## aqueous species Co(C3H4N2)2(OH)(H2O)2⁺, trigonal bipyramidal, quartet, ligand bound by 2 ring N, protonated at ring N ×2; ligand, in any protonation state: imidazole
ωB97M-V/SMD//B3LYP-D4 with no outer waters results
IAO partial charge of Co: 1.35 e
mean intrinsic atomic orbital charge per imidazole ligand: 0.14 e
hydroxide ligand IAO charge: -0.77 e
average H2O ligand charge (IAO): 0.07 e
intrinsic atomic orbital (IAO) charge of the most positive hydrogen: 0.430 e
Co atomic spin density: 2.74